Formula; Functional; Remark; Shortest bond from adsorbate Al to surface Al [Å]; Shortest bond from adsorbate Al to surface Sc [Å]; Shortest bond from adsorbate H to surface Al [Å]; Shortest bond from adsorbate H to surface Sc [Å]; Shortest bond from adsorbate I to surface Sc [Å]; Al-C bond length within the adsorbate [Å]
Al/Sc-terminated Al3Sc(111) with adsorbed AlH(CH3)I; rev-vdW-DF2; some starts fell apart, so it may be short-lived; 2.62; 2.87; 1.85; 2.10; 3.09; 1.96